Q: What does r2SCAN meta-GGA give for a (101)-oriented surface of tetragonal U2SbN2 [I4/mmm] (outermost layer half a layer of Sb, subsurface N)?
A: The surface energy per unit area is 1.2 J/m².

Task: estimate the r2SCAN meta-GGA result for a (101)-oriented surface of witherite (barium carbonate) (outermost layer 2 O, subsurface BaC).
Answer: surface energy per unit area 0.4 J/m²

Q: What does r2SCAN meta-GGA give for a (110)-oriented surface of tetragonal BeAg2SiS4 [I-4] (outermost layer half a layer of AgBe, subsurface S)?
A: The surface energy per unit area is 0.7 J/m².

Q: What does r2SCAN meta-GGA give for the (100) surface of HfCuSi2 [P4/nmm] (ending in HfCuSi2 over HfCuSi2)?
A: The surface energy per unit area is 2.1 J/m².

Task: estimate the r2SCAN meta-GGA result for a (010)-oriented surface of monoclinic BaIn2P4O14 [C2/c] (outermost layer half a layer of O, subsurface half a layer of Ba, 2 P, half a layer of O and 2 O).
Answer: surface energy per unit area 0.7 J/m²

Task: estimate the r2SCAN meta-GGA result for a (0001)-oriented surface of hexagonal strontium fluorapatite [P6_3/m] (outermost layer half a layer of Sr, subsurface 3 O).
Answer: surface energy per unit area 0.7 J/m²

Task: estimate the r2SCAN meta-GGA result for a (0001)-oriented surface of rhombohedral In2Co3S2 [R-3m] (outermost layer half a layer of In, subsurface S).
Answer: surface energy per unit area 0.8 J/m²

Task: estimate the r2SCAN meta-GGA result for a (010)-oriented surface of orthorhombic InMg2PN4 [Pmn2_1] (outermost layer Mg2N2, subsurface PN).
Answer: surface energy per unit area 1.5 J/m²

Q: What does r2SCAN meta-GGA give for a (101)-oriented surface of orthorhombic PtMo [Pmma] (outermost layer Mo, subsurface Pt)?
A: The surface energy per unit area is 2.9 J/m².

Task: estimate the r2SCAN meta-GGA result for a (102)-oriented surface of tetragonal InAu2Ba5 [I4/mcm] (outermost layer Au, subsurface Ba).
Answer: surface energy per unit area 0.4 J/m²

Q: What does r2SCAN+U give for the (10-10) surface of Zn2Ni3O8 [P63mc] (ending in half a plane of O over O)?
A: The surface energy per unit area is 1.7 J/m².

Q: What does r2SCAN meta-GGA give for a (001)-oriented surface of ZrSi2-type hafnium disilicide (outermost layer half a layer of HfSi2, subsurface HfSi2)?
A: The surface energy per unit area is 1.6 J/m².